vdW-DF2 gives SO2 adsorbed on Ru(0001) precovered with 1 ML H in fcc hollows (intact molecule, surface coverage 0.99 nm^-2) (remark: not checked against measurements; a bond of the surface opens) an adsorption energy (negative if bound) of 0.14 eV.
rev-vdW-DF2 predicts that SiMe4 adsorbed on bare Ni(111) (intact molecule, surface coverage 1.20 nm^-2) (remark: the same calculation in r2SCAN+rVV10 missed its lab check) has an adsorption energy (negative if bound) of -0.43 eV.
ωB97M-V//r2SCAN+rVV10 gives HfCp2Me2 adsorbed on dried amorphous SiO2, with strained, exposed Si and 1.4 free OH per nm² (coverage 0.69 per nm², intact) (remark: the same calculation in r2SCAN+rVV10 missed its lab check; one small patch, and a learned potential made the glass; the surface is metastable, as it has a lower form; at best metastable, as a reacted form is lower in r2SCAN+rVV10) an adsorption energy (negative if bound) of -1.34 eV.
HSE06-D3//r2SCAN+rVV10 predicts that SiHMe3 adsorbed on bare Si(100), with buckled dimers (p(2×2)) (coverage 0.85 per nm², intact) (remark: the same calculation in r2SCAN+rVV10 missed its lab check) has an adsorption energy (negative if bound) of -1.04 eV.
vdW-DF2 predicts that Co(CO)3(NO) adsorbed on bare Co(0001) (coverage 1.19 per nm², intact) (remark: the same calculation in r2SCAN+rVV10 missed its lab check) has an adsorption energy (negative if bound) of -1.16 eV.
rev-vdW-DF2//r2SCAN+rVV10 predicts that F2 on a suspended single layer of MoS2 (intact molecule, surface coverage 0.72 nm^-2) (remark: not checked against measurements; at best metastable, as a reacted form is lower in r2SCAN+rVV10) has an adsorption energy (negative if bound) of -0.10 eV.
rev-vdW-DF2 predicts that SiH3N(C(CH3)(NCH3))(CH3) adsorbed on Si-terminated IrSi(011) (axes b < a < c) (remark: this method missed its lab check; some starts fell apart, so it may be short-lived) has an adsorption energy (negative if bound) of -1.75 eV and a formation energy (against CH4(g), NH3(g), SiH4(g) and H2(g)) of 2.52 eV.
r2SCAN+rVV10 predicts that InMe3 adsorbed on bare bixbyite In2O3(111) (intact molecule, surface coverage 0.56 nm^-2) (remark: not checked against measurements; at best metastable, as a reacted form is lower in r2SCAN+rVV10) has an adsorption energy (negative if bound) of -1.64 eV.
HSE06-D3//r2SCAN+rVV10 gives ZrCp(NMe2)3 adsorbed on fluorinated monoclinic HfO2(-111), with 18.3 F per nm² (coverage 0.76 per nm², intact) (remark: not checked against measurements; partly dissociated, with a bond stretched by over 18%; the surface is metastable, as it has a lower form; a bond of the surface opens) an adsorption energy (negative if bound) of -2.08 eV.
r2SCAN+rVV10//rev-vdW-DF2 gives HCl adsorbed on Si-terminated CoSi2(111) precovered with 2.0 Co(Cp) per nm² (1.49 nm² cell) (remark: the same calculation in rev-vdW-DF2 missed its lab check on clean surfaces) an adsorption energy (negative if bound) of -0.65 eV.
rev-vdW-DF2//r2SCAN+rVV10 gives AlMe2Cl adsorbed on AlN(10-10), with one OH on each top Al and one H on each top N (intact molecule, surface coverage 1.08 nm^-2) (remark: not checked against measurements; counts from the monomer, though the vapour can be largely dimers; the surface is metastable, as it has a lower form) an adsorption energy (negative if bound) of -1.57 eV.
rev-vdW-DF2 gives HF adspecies on the Si termination of NbSi2(10-12) (remark: this method missed its lab check) an adsorption energy (negative if bound) of -0.21 eV.